First-principles data

low-density amorphous InGaZnO$_4$ (5.24 g/cm³), O atom (bonded to 1 In, 1 Ga and 1 Zn; 2.88 Å from the defect) at interstitial H (charge +1; as a hydroxyl; nearest metals Zn at 2.7 Å, Zn at 2.7 Å, Zn at 2.7 Å, Zn at 3.5 Å and In at 3.8 Å) by DFT-r2SCAN (remark: such values missed their lab check; a learned potential made the glass) -> quadrupole coupling C_Q of ¹⁷O 2.64 MHz, field-gradient asymmetry η 0.70
indium zinc oxide (amorphous, 1 In per 3 Zn), O atom (of a hydroxyl; neighbours Zn at 1.98 Å (which has 4 O), In at 2.28 Å (5 O); H at 0.987 Å; 0.99 Å from the defect) at interstitial H (charge +1; as a hydroxyl; nearest metals Zn at 2.3 Å, In at 2.7 Å, Zn at 2.7 Å, Zn at 2.8 Å and In at 2.8 Å) by LAK on r²SCAN geometries (remark: such values missed their lab check; a learned potential made the glass) -> quadrupole coupling C_Q of ¹⁷O -5.10 MHz, field-gradient asymmetry η 0.29
amorphous In-Ga-Zn-O (In:Ga:Zn = 1:3:2), O atom (bonded to 1 Ga and 3 Zn; 3.32 Å from the defect) at an O vacancy (charge +2; the missing O was bonded to 1 In, 1 Ga and 2 Zn; nearest metals In at 2.4 Å, Zn at 2.5 Å, Zn at 2.8 Å, Ga at 3.0 Å and Ga at 3.3 Å) by DFT-r2SCAN (remark: such values missed their lab check; a learned potential made the glass; the sign means little, as η is near 1) -> quadrupole coupling C_Q of ¹⁷O 4.04 MHz, field-gradient asymmetry η 0.96
amorphous In-Ga oxide (In:Ga = 1:1), O atom (bonded to 2 In and 2 Ga at 1.85 to 2.35 Å), defect-free, quenched sample 2 by DFT-r2SCAN (remark: such values missed their lab check; a learned potential made the glass) -> quadrupole coupling C_Q of ¹⁷O -2.04 MHz, field-gradient asymmetry η 0.31